Simulation summary

cubic Cs₂NiBr₆ in Fm-3m, cubic by PBE -> calculated minimum direct band gap 0.36 eV
orthorhombic As₂O₃ in Fdd2, orthorhombic by HSE06 -> calculated minimum direct band gap 4.80 eV [experimental value: As2O3 (monoclinic, P21/c): band gap = 4.0 eV]
trigonal Li₂SiF₆ in P312, trigonal by HSE06 -> calculated minimum direct band gap 10.96 eV, ρ_calc 2.88 g/cc, decomposition energy (negative if stable) 23 meV atom⁻¹ [experimental value: Li2SiF6 (hexagonal, P321): density = 2.8 g/cm³]
triclinic ClO₂F in P1, triclinic by HSE06 -> calculated minimum direct band gap 5.49 eV
orthorhombic Na₃AgCu₂O₆ in Pmmm, orthorhombic by HSE06 -> calculated minimum direct band gap 2.03 eV
LaCrO3 in Pm-3m by r2SCAN+U -> calculated minimum direct band gap 2.98 eV [experimental value: LaCrO3 (Pnma): band gap = 3.21 eV (powder)]
NaPt2O4 in P-1 by r2SCAN+rVV10 -> calculated minimum direct band gap 1.11 eV
triclinic MgMo₂S₄ in P-1, triclinic by HSE06 -> calculated minimum direct band gap 1.48 eV
trigonal Tl₃BrCl₂ in P-3m1, trigonal by HSE06 -> calculated minimum direct band gap 2.61 eV
monoclinic RaThBr₆ in C2/c, monoclinic by HSE06 -> calculated minimum direct band gap 5.07 eV
monoclinic LuHf₂TaO₈ in C2, monoclinic by HSE06 -> calculated minimum direct band gap 5.53 eV
rhombohedral CaCl₂ in R-3m, rhombohedral by r2SCAN -> calculated minimum direct band gap 6.30 eV [experimental value: CaCl2 (Pnnm): band gap = 10.5 eV (single crystal, XPS and quantum yield)]